Simulation summary

[GGA-PBEsol] FrI2K in R-3m, biaxially strained by -1.5% in the (0001) plane (remark: without LO-TO splitting): top optical phonon = 107 cm-1
[vdW-DF-cx] AlGaTaTi in Pmmm (remark: without LO-TO splitting): top optical phonon = 333 cm-1
[GGA-PBEsol] ordered Ti0.5Hf0.5Ga0.5Al0.5 in Pmmm, lattice fixed to that of TiNbGaAl (remark: without LO-TO splitting): top optical phonon = 341 cm-1
[r²SCAN] MgO3Zn2 in P31m (remark: without LO-TO splitting): top optical phonon = 561 cm-1